Computed values

With DFT (r2SCAN), we obtain for a Zn atom (neighbours O at 1.94, 2.01 and 2.35 Å; nearest metal Zn at 2.74 Å; 2.86 Å from the defect) with the most spin in its sphere at an O vacancy holding one H (charge 0; as H on metal; the missing O was bonded to 1 Ga and 3 Zn; nearest metals Ga at 1.9 Å, Zn at 2.4 Å, Zn at 2.6 Å, Ga at 2.8 Å and Zn at 2.9 Å) in amorphous Ga-Zn-O with Ga:Zn = 1:1 (remark: a learned potential made the glass; this form is never the stable one in HSE06) a site-projected s spin magnetisation (PAW sphere) of 0.075 electrons, a l = 1 projected spin population in the atom's PAW augmentation sphere of 0.053 electrons and a d spin density integrated over the atom's PAW sphere of 0.004 electrons.